Computed values

compound; space group; system; functional; result; experiment
MgO; Fm-3m; (110) surface, 11.9 Å film; HSE06@PBE; ionization energy 6.0 eV; MgO (Fm-3m): ionisation energy = 6.7 eV (MIES)
dyscrasite (Ag3Sb); #25; Mg-for-Ag substitution (site 3 of 3), substitution level 1/24; LDA; substitution energy -0.7 eV; -